DFT results

When an Ir$_\text{Ga}$ center in zinc blende GaP is calculated with DD-RSH-CAM, the full width at half maximum of the emission band at 300 K for hole capture at charge -1 is 0.25 eV.